formula, symmetry, system, theory, remark, result
gaseous LaCl3(NMe3)⁻, -, "doublet, anion of: trichloro(trimethylamine)lanthanum", ωB97X-D3(BJ), -, Hirshfeld charge on the La atom 0.24 e; least positive Hirshfeld charge on one Cl atom -0.43 e; most positive Hirshfeld charge on one Cl atom -0.40 e; Hirshfeld charge on the trimethylamine ligand -0.01 e; Hirshfeld spin population on the La atom 0.83; lowest Hirshfeld spin population on one Cl atom 0.01
a-InGaZnO (In:Ga:Zn = 1:1:2), -, "In atom (bonded to 6 O; 2.74 Å from the defect) at an O vacancy holding two H (charge +2; as one H on metal and a hydroxyl; the missing O was bonded to 1 Ga and 2 Zn; nearest metals Ga at 1.9 Å, Zn at 2.0 Å, Zn at 2.5 Å, Ga at 3.3 Å and Zn at 3.4 Å)", r2SCAN, "not checked against measurements; a learned potential made the glass; without the cell's charged background, about 0.2 eV higher per unit of positive charge; with the core hole its sign may differ", initial-state In 1s binding-energy shift (relative to its element's mean in the defect-free film) 0.10 eV; initial-state In 1s binding-energy shift (relative to the same atom without the defect) 0.35 eV
cubic burnt lime (CaO), No. 225, "tensile axis ∥ [111], all other σij = 0", RPBE, -, true tensile stress (at 15% tensile strain) 26.1 GPa; true tensile stress (at 17.5% tensile strain) 29.7 GPa
the reaction Mo(C6H6)(CO)3* + O* → Mo(cyclo[CCHCHCHCHCH])(CO)3* + OH* on Mo(110), -, -, harmonic transition-state theory on optB88-vdW//rev-vdW-DF2, "the same calculation in rev-vdW-DF2 missed its lab check on barriers; an adsorbate's ring lies on the surface, and has nearly left its metal", "log10 of the backward rate constant in s⁻¹ (300 °C, per site at unit coverages) 0.3"
monoclinic ZrO2, P21/c, "Nb on Zr's site next to interstitial F, charge -1, spin 1/2, about C1 symmetry, nucleus: Zr with 7 O at 2.06 to 2.24 Å, 3.42 Å from the atom with the most spin", PBEsol on HSE06 geometries, -, net spin on the atom (in its Voronoi cell) 0.014 electrons
"aqueous oxidation of the Ge-Si bond of GeH2-Si on an edge of a ten-atom cage cut from silicon and capped with H, as on a (100) face, with Si elsewhere (a cluster model of SiGe) by H2O2", -, "3 additional explicit water molecules, 1 M etchant, stepwise oxidation", ωB97M-V/C-PCM//B3LYP-D4, this method missed its lab check, "Gibbs energy of the reactant complex relative to the separated reactants (25 °C) 35.8 kJ/mol; Gibbs energy of the intermediate relative to the separated reactants (with the bond whole, 25 °C) 108.9 kJ/mol; Gibbs energy of the second transition state relative to the separated reactants (Ge-O forms, Ge-Si breaks, O-O breaks and H transfer, 25 °C) 143.8 kJ/mol; Gibbs energy of the product complex relative to the separated reactants (25 °C) -369.3 kJ/mol"
amorphous Ga-Zn-O with Ga:Zn = 2:1, -, "O atom (bonded to 2 Ga and 1 Zn; 3.90 Å from the defect) at interstitial H (charge -1; as a hydroxyl; nearest metals Ga at 2.4 Å, Ga at 2.4 Å, Ga at 2.6 Å, Ga at 2.9 Å and Ga at 3.0 Å)", r2SCAN, "not checked against measurements; a learned potential made the glass; metals trap two of the electrons; includes a lasting rearrangement of the glass; without the cell's charged background, about 0.2 eV higher per unit of positive charge; with the core hole its sign may differ", initial-state O 1s binding-energy shift (relative to its element's mean in the defect-free film) -0.16 eV; initial-state O 1s binding-energy shift (relative to the same atom without the defect) 0.05 eV
a-InGaZnO (In:Ga:Zn = 2:3:1), -, "O atom (bonded to 3 Ga; 2.54 Å from the defect) at interstitial H (charge +1; as a hydroxyl; nearest metals Ga at 2.4 Å, Ga at 2.5 Å, In at 2.7 Å, Ga at 2.9 Å and Ga at 3.0 Å)", r2SCAN, "such values missed their lab check; a learned potential made the glass; the sign means little, as η is near 1", quadrupole coupling C_Q of ¹⁷O 4.12 MHz; field-gradient asymmetry η 0.90
sulfur atom replacing aluminum at the Σ3 [11̄0](112) symmetric tilt grain boundary in IrAl of CsCl type, -, "on the most open Al site of the GB, 1 solute/0.88 nm²", r2SCAN, not checked against measurements, segregation energy from a substitutional site in bulk IrAl (negative if bound) -0.84 eV
GeSe in the amorphous state, -, "reaction Ge-Ge + HCl → Ge-Cl + H-Ge of one molecule with one Ge-Ge bond, mean value for 3 representative bonds", rev-vdW-DF2 on r²SCAN+rVV10 geometries, "barely checked against measurements; a learned potential made the glass; probably about 0.2 eV too low, to judge by coupled cluster on molecules; many such bonds gave no path; at some sites a higher saddle may lie on the way", transition-state energy (relative to the free gas and the empty glass) 1.50 eV; activation barrier (from the molecule's lowest state beside the bond) 1.24 eV
reaction Rh(EtCp)(chd)* → Rh(cyclo[C(CHCH3)CHCHCHCH])(chd)* + H* on Rh(111) precovered with 5.7 NH per nm², -, "1.57 nm² cell, chd: 1,3-cyclohexadiene", rev-vdW-DF2, "the barrier may be too high, as the path starts above the reactants' lowest state", C-H distance in the transition state (breaking bond) 1.46 Å; magnitude of the transition state's imaginary frequency (rigid slab) 895 cm-1; net Bader charge on the adsorbate in the transition state -0.09 e; zero-point correction to the forward barrier -0.25 eV
OH-terminated α-cristobalite SiO₂(101) with 4.9 single Si-OH groups per nm², -, "band of the Si-O stretch of O bonded to Ru and Si (one mode per cell) at the reacting site after the step O-H* + RuCpEt(CO)2 → O-Ru(C5H5)(CO)2* + C2H6, in-plane cell area of 1.6 nm²", PBEsol, the product may have lower forms, mean length of the stretching bonds 1.615 Å